Q: What does r²SCAN give for Y on Si's site in HfSiO4 (I41/amd) (remark: this charge state isn't settled)?
A: The shortest Y–O bond length, q = +3 is 2.01 Å, the displacement of Y from the lattice site in charge state +3 is 1.55 Å, the shortest Y–O bond length, q = +2 is 2.03 Å, the displacement of Y from the lattice site in charge state +2 is 1.35 Å, the shortest Y–O bond length, q = 0 is 2.02 Å and the displacement of Y from the lattice site in charge state 0 is 0.56 Å.